Computed values

crystal; space group; system; method; remark; average DOS within approximately ±0.4 eV of the Fermi level [states/eV per atom]
La2AuGe; P4/mmm, No. 123; -; BLYP; -; 0.888
Ca2PdCuP2; P-6m2, No. 187; Zr at the Ca position (Zr_Ca), 1 in 18; optB88-vdW; doubtful; 0.277
TaRhCu2; I-4m2, No. 119; neutral Rh on the Cu site (Rh_Cu) (site 1 of 2), 36-atom cell; DFT (PBEsol); -; 0.521
cubic K2IrBr6; -; neutral Ir vacancy (V_Ir), 36-atom cell; DFT (PBEsol); -; 1.041
Sc5P4O; I4, No. 79; Ta at the Sc position (Ta_Sc) (13-fold site), 5% Ta; SOGGA; -; 0.281
Hf2Nb2VC5; R3m, No. 160; Ti at the vanadium position (Ti_V), 1 in 4; DFT (PBEsol); -; 0.332
RhB; P6_3/mmc, No. 194; neutral Rh vacancy (V_Rh), 32-atom cell; DFT (PBEsol); -; 0.189
TaVSi2As2; P4mm, No. 99; neutral Ta on the As site (Ta_As) (next to 4 As, 4 Ta and 1 V), 24-atom cell; WC; -; 0.364